Computed values

Formula; Case; Functional; PE gain (t = 10.17 fs) [eV]; PE gain (t = 22.44 fs) [eV]; PE gain (t = 35.64 fs) [eV]; PE gain (t = 53.24 fs) [eV]; PE gain (t = 77.44 fs) [eV]
(2×1)-reconstructed Si(100) surface with one H per dimer atom, to which 0.8 HCl per nm² are then added; recoil ejection of Cl from the surface, single recoil event of 5.014 eV, outermost Cl knocked outward at 0° to the surface normal, 1 Cl-Si bond to the substrate, 1.18 nm² supercell at 0 K; r2SCAN molecular dynamics; 0.86; 2.00; 2.88; 3.65; 4.00